Simulation summary

At the r²SCAN+rVV10 level, wurtzite AlN with Si on 8.33% of the cation sites and C on 8.33% of the anion sites (stress-free, one quasi-random Al44Si4C4N44 cell) shows an effective coordination number of Al of 4.0, a mean bond length of Al of 1.897 Å, an effective coordination number of Si of 4.0, a mean bond length of Si of 1.802 Å, an effective coordination number of N of 4.0 and a mean bond length of N of 1.886 Å. According to r²SCAN+rVV10, boron-doped AlN, hexagonal BN-like polymorph with planarity enforced, 8.33% cation-site doping (clamped to the wurtzite phase's (0001) plane at -1% biaxial strain, one quasi-random Al44B4N48 cell) has an effective coordination number of Al of 3.4, a mean bond length of Al of 1.801 Å, an effective coordination number of B of 3.0, a mean bond length of B of 1.473 Å, an effective coordination number of N of 3.0 and a mean bond length of N of 1.733 Å. At the r²SCAN+rVV10 level, rock salt Al0.83Sc0.17N with Gd on 8.33% of the cation sites (stress-free, one quasi-random Al36Sc8Gd4N48 cell) shows an effective coordination number of Al of 5.7, a mean bond length of Al of 2.061 Å, an effective coordination number of Sc of 5.8, a mean bond length of Sc of 2.168 Å, an effective coordination number of Gd of 5.9 and a mean bond length of Gd of 2.286 Å. At the r²SCAN+rVV10 level, wurtzite AlN with Mg on 16.7% of the cation sites and Sn on 16.7% of the cation sites (stress-free, one quasi-random Al32Mg8Sn8N48 cell) shows an effective coordination number of Al of 3.9, a mean bond length of Al of 1.900 Å, an effective coordination number of Mg of 3.9, a mean bond length of Mg of 2.053 Å, an effective coordination number of Sn of 3.9 and a mean bond length of Sn of 2.048 Å. At the r²SCAN+rVV10 level, tetragonal (P42/nmc) ZrO2 with Al on 6.25% of the cation sites and compensating vacancies on 1.56% of the O sites (clamped to the polar phase's (001) plane at -1% biaxial strain, in its own lowest orientation, one quasi-random Zr30Al2O63 cell) shows an effective coordination number of Al of 4.0, a mean bond length of Al of 1.816 Å, an effective coordination number of Zr of 6.5, a mean bond length of Zr of 2.139 Å, an effective coordination number of O of 3.1 and a mean bond length of O of 2.111 Å. At the r²SCAN+rVV10 level, wurtzite Al$_{0.75}$Sc$_{0.25}$N containing 8.33 at.% boron relative to total cations ((0001) film at +2% biaxial strain, one quasi-random Al32Sc12B4N48 cell) shows an effective coordination number of Al of 3.9, a mean bond length of Al of 1.910 Å, an effective coordination number of B of 2.9, a mean bond length of B of 1.511 Å, an effective coordination number of Sc of 4.0 and a mean bond length of Sc of 2.094 Å. At the r²SCAN+rVV10 level, ZB AlN containing 12.5% calcium and 12.5% silicon (cation basis) (stress-free, one quasi-random Al36Ca6Si6N48 cell) shows an effective coordination number of Al of 3.9, a mean bond length of Al of 1.898 Å, an effective coordination number of Si of 3.9, a mean bond length of Si of 1.774 Å, an effective coordination number of Ca of 4.0 and a mean bond length of Ca of 2.231 Å. At the r²SCAN+rVV10 level, non-polar orthorhombic (Pbcn) HfO2 with Al on 12.5% of the cation sites and compensating vacancies on 3.12% of the O sites, with the dopants filling adjacent cation planes in turn, normal to the polar phase's c axis (stress-free, Hf28Al4O62 cell) shows an effective coordination number of Al of 4.8, a mean bond length of Al of 1.860 Å, an effective coordination number of Hf of 5.7, a mean bond length of Hf of 2.076 Å, an effective coordination number of O of 2.8 and a mean bond length of O of 2.042 Å. According to r²SCAN+rVV10, zb-Al$_{0.75}$Sc$_{0.25}$N with 18.8% of the cations replaced by Mg and 6.25% of the N sites left vacant for charge compensation (stress-free, one quasi-random Al27Sc12Mg9N45 cell) has an effective coordination number of Al of 3.8, a mean bond length of Al of 1.898 Å, an effective coordination number of Sc of 3.9, a mean bond length of Sc of 2.072 Å, an effective coordination number of Mg of 3.2 and a mean bond length of Mg of 2.018 Å. At the r²SCAN+rVV10 level, lanthanum-doped Al$_{0.75}$Sc$_{0.25}$N, hexagonal BN-like polymorph with planarity enforced, 8.33% cation-site doping (clamped to the wurtzite phase's (0001) plane at +1% biaxial strain, one quasi-random Al32Sc12La4N48 cell) shows an effective coordination number of Al of 3.5, a mean bond length of Al of 1.876 Å, an effective coordination number of La of 4.4, a mean bond length of La of 2.282 Å, an effective coordination number of Sc of 4.1 and a mean bond length of Sc of 2.057 Å. According to r²SCAN+rVV10, rock salt AlN with Mg on 25% of the cation sites and Ti on 25% of the cation sites (stress-free, one quasi-random Al24Mg12Ti12N48 cell) has an effective coordination number of Al of 5.9, a mean bond length of Al of 2.048 Å, an effective coordination number of Ti of 5.8, a mean bond length of Ti of 2.055 Å, an effective coordination number of Mg of 5.9 and a mean bond length of Mg of 2.140 Å. According to r²SCAN+rVV10, boron-doped AlN, hexagonal BN-like polymorph with planarity enforced, 12.5% cation-site doping (stress-free, one quasi-random Al42B6N48 cell) has an effective coordination number of Al of 4.0, a mean bond length of Al of 1.898 Å, an effective coordination number of B of 2.9, a mean bond length of B of 1.544 Å, an effective coordination number of N of 3.2 and a mean bond length of N of 1.792 Å.